Calculated properties

TaW7 (space group C2/m), -0.8% uniaxial strain along [100] / GFN1-xTB (tight binding) / energy relative to the unstrained cell: 1.835 meV/atom / uniaxial stress, positive in tension: -4.449 GPa
ordered Mg0.4Cd0.6Se0.6Te0.4 (space group No. 160), -3% biaxial strain in the (10-10) plane / DFT (PBEsol) / energy relative to the unstrained cell: 11.13 meV/atom / mean in-plane stress, positive in tension: -1.905 GPa
ZrTa2C3 (space group No. 139), +1.2% uniaxial strain along [100] / SevenNet-0 (machine-learned potential) / energy relative to the unstrained cell: 1.581 meV/atom / uniaxial stress, positive in tension: 3.584 GPa
Hf2PtGe (space group No. 11), +0.5% biaxial strain in the (001) plane / PET-OMat-S (machine-learned potential) / energy relative to the unstrained cell: 0.089 meV/atom / mean in-plane stress, positive in tension: 0.465 GPa
C2Cl4N3P (space group Cmcm), +0.75% biaxial strain in the (010) plane / r2SCAN+D4 / energy relative to the unstrained cell: 0.119 meV/atom / mean in-plane stress, positive in tension: 0.119 GPa
ordered Cs0.5K0.25Rb0.25Mg0.5Cd0.5Sb (space group No. 42), +1.2% uniaxial strain along [100] / DFT (PBEsol) / energy relative to the unstrained cell: 0.661 meV/atom / uniaxial stress, positive in tension: 0.514 GPa
PdGeS (space group No. 29), -0.75% biaxial strain in the (010) plane / PET-MAD-S 1.6 (machine-learned potential) / energy relative to the unstrained cell: 1.442 meV/atom / mean in-plane stress, positive in tension: -1.820 GPa
Chevrel-phase Mo3S4, -2.25% uniaxial strain along [1-100], other dimensions held / DFT (r2SCAN) / energy relative to the unstrained cell: 4.120 meV/atom / uniaxial stress, positive in tension: -2.873 GPa
xenon tetrafluoride (XeF4) (space group No. 87), +4.5% shear strain between [001] and [110] / PET-MAD-S 1.6+D3(BJ) (machine-learned potential) / energy relative to the unstrained cell: 0.044 meV/atom / shear stress: 0.106 GPa
Hg5ZnSe5Te (space group No. 143), +2% biaxial strain in the (0001) plane / PET-MAD-S 1.6 (machine-learned potential) / energy relative to the unstrained cell: 5.891 meV/atom / mean in-plane stress, positive in tension: 1.583 GPa
Mg2SiS4 (space group No. 164), -2% uniaxial strain along [11-20] / PET-OMat-S+D3(BJ) (machine-learned potential) / energy relative to the unstrained cell: 1.703 meV/atom / uniaxial stress, positive in tension: -1.425 GPa
Zr3In2S6 (space group No. 12), -1.5% biaxial strain in the (010) plane / PET-OMAD-S (machine-learned potential) / energy relative to the unstrained cell: 3.028 meV/atom / mean in-plane stress, positive in tension: -1.459 GPa
Na2Ba2UO2S4 (space group P-1), +3% biaxial strain in the (001) plane / PET-OMat-S (machine-learned potential) / energy relative to the unstrained cell: 7.358 meV/atom / mean in-plane stress, positive in tension: 1.587 GPa
SrNbF6 (space group Fm-3m), -3.6% uniaxial strain along [110], other dimensions held / PET-OMat-S (machine-learned potential) / energy relative to the unstrained cell: 6.884 meV/atom / uniaxial stress, positive in tension: -2.855 GPa
copper metavanadate (CuV2O6) (space group No. 2), -2% uniaxial strain along [001] / MACE-MPA-0+D3(BJ) (machine-learned potential) / energy relative to the unstrained cell: 0.169 meV/atom / uniaxial stress, positive in tension: 0.696 GPa
LaB4C4 (space group No. 187), +2.4% biaxial strain in the (0001) plane / PET-MAD-S 1.6 (machine-learned potential) / energy relative to the unstrained cell: 21.03 meV/atom / mean in-plane stress, positive in tension: 10.42 GPa
Sr4Te3 (space group R-3m), -2.4% uniaxial strain along [1-100] / MACE-MPA-0+D3(BJ) (machine-learned potential) / energy relative to the unstrained cell: 2.172 meV/atom / uniaxial stress, positive in tension: -0.718 GPa
K2TeBrCl5 (space group No. 107), +1.2% uniaxial strain along [100] / PET-OMat-S (machine-learned potential) / energy relative to the unstrained cell: 0.031 meV/atom / uniaxial stress, positive in tension: 0.137 GPa
MgGeO3 (space group Pbca), -2.25% biaxial strain in the (001) plane / rigid-ion Morse (force field) / energy relative to the unstrained cell: 6.882 meV/atom / mean in-plane stress, positive in tension: -4.298 GPa
Sr2Zn3Al (space group No. 187), -1% biaxial strain in the (11-20) plane / DFT (PBEsol) (remark: doubtful) / energy relative to the unstrained cell: 1.606 meV/atom
LiIn5S4Se4 (space group No. 111), +1% uniaxial strain along [110] / DFT (r2SCAN) / energy relative to the unstrained cell: 0.448 meV/atom / uniaxial stress, positive in tension: 0.592 GPa
ordered TiMo0.5W0.5Ag3Al3 (space group No. 69), +2.4% uniaxial strain along [010], other dimensions held / PET-OMAD-S (machine-learned potential) / energy relative to the unstrained cell: 4.683 meV/atom / uniaxial stress, positive in tension: 3.942 GPa
Hf4MoSi3 (space group No. 140), +1.6% biaxial strain in the (110) plane, other dimensions held / DFT (r2SCAN) (remark: doubtful) / energy relative to the unstrained cell: 10.70 meV/atom
ordered Ga0.25In0.25Al0.5N (space group No. 12), +1.5% uniaxial strain along [001], other dimensions held / DFT (r2SCAN) / energy relative to the unstrained cell: 2.635 meV/atom / uniaxial stress, positive in tension: 5.891 GPa
RuIn3 (space group No. 136), -1.5% biaxial strain in the (110) plane / DFT (PBEsol) / energy relative to the unstrained cell: 6.080 meV/atom / mean in-plane stress, positive in tension: -2.831 GPa
CaAg2Ge2 (space group No. 139), +4.5% biaxial strain in the (001) plane, other dimensions held / PET-OMAD-S (machine-learned potential) / energy relative to the unstrained cell: 32.98 meV/atom / mean in-plane stress, positive in tension: 5.273 GPa
InSiS3 (space group No. 162), +1% uniaxial strain along [1-100] / r2SCAN+D3(BJ) / energy relative to the unstrained cell: 0.743 meV/atom / uniaxial stress, positive in tension: 1.129 GPa
Cu2CdSiSe2Te2 (space group No. 42), -2.25% biaxial strain in the (100) plane / PET-OMAD-S (machine-learned potential) / energy relative to the unstrained cell: 7.418 meV/atom / mean in-plane stress, positive in tension: -2.160 GPa
ilmenite-type ZnSnO3 (space group R-3), -3% uniaxial strain along [0001], other dimensions held / CHGNet 0.3.0 (machine-learned potential) / energy relative to the unstrained cell: 4.662 meV/atom / uniaxial stress, positive in tension: -4.394 GPa
Sr4Ni3PdIn4 (space group No. 6), +2% biaxial strain in the (010) plane / DFT (r2SCAN) (remark: doubtful) / energy relative to the unstrained cell: 3.533 meV/atom
B2 PdAl (space group Pm-3m), +1% uniaxial strain along [111] / MACE-MPA-0 (machine-learned potential) / energy relative to the unstrained cell: 0.841 meV/atom / uniaxial stress, positive in tension: 1.850 GPa
Pt4Ag3Sn (space group No. 139), -2.4% biaxial strain in the (110) plane / SG4 / energy relative to the unstrained cell: 15.47 meV/atom / mean in-plane stress, positive in tension: -6.327 GPa